First-principles data

BaGa2As in Cm; r2SCAN+rVV10; maximum ρλ over the transport axes: 271 ×10⁻¹⁶ Ω m²
Zr6CoNi in Amm2; r²SCAN; maximum ρλ over the transport axes: 30.6 ×10⁻¹⁶ Ω m²
CoNiPt in I4mm; r²SCAN; maximum ρλ over the transport axes: 12.8 ×10⁻¹⁶ Ω m²; charge-current spin polarization Pj: 47 %
SrIr2Zn5 in Immm; r²SCAN; maximum ρλ over the transport axes: 20.4 ×10⁻¹⁶ Ω m²
La₃Ni₂Si₃ in Cmcm, no. 63; r²SCAN; maximum ρλ over the transport axes: 37.2 ×10⁻¹⁶ Ω m²
Ni₅Pt in Amm2, no. 38; r²SCAN; maximum ρλ over the transport axes: 9.00 ×10⁻¹⁶ Ω m²; charge-current spin polarization Pj: 49 %
Al₃Au₆Eu₂ in R3̄c, no. 167; r²SCAN; maximum ρλ over the transport axes: 27.8 ×10⁻¹⁶ Ω m²; charge-current spin polarization Pj: -26 %
Hf₃NZr in Immm, no. 71; r²SCAN; maximum ρλ over the transport axes: 14.9 ×10⁻¹⁶ Ω m²
YMg3Co8 in R3m; r²SCAN; maximum ρλ over the transport axes: 18.1 ×10⁻¹⁶ Ω m²; charge-current spin polarization Pj: 50 %
Ag₄In₇Sr₃ in C2/m, no. 12; r²SCAN; maximum ρλ over the transport axes: 30.4 ×10⁻¹⁶ Ω m²
AcZnAl3 in I4mm; r²SCAN; maximum ρλ over the transport axes: 35.4 ×10⁻¹⁶ Ω m²
Au₅PtSr₆ in Cmmm, no. 65; r²SCAN; maximum ρλ over the transport axes: 12.9 ×10⁻¹⁶ Ω m²
Sr2Pd6Ge3 in P-62m; r²SCAN; maximum ρλ over the transport axes: 27.6 ×10⁻¹⁶ Ω m²
FeGa₃Sc₃Sn₂ in P6̄2m, no. 189; r²SCAN; maximum ρλ over the transport axes: 139 ×10⁻¹⁶ Ω m²
Co2Ni5Rh4 in C2/m; r²SCAN; maximum ρλ over the transport axes: 14.2 ×10⁻¹⁶ Ω m²; charge-current spin polarization Pj: 38 %
Ga₄Hf₃Pd₂ in C2/m, no. 12; r²SCAN; maximum ρλ over the transport axes: 24.5 ×10⁻¹⁶ Ω m²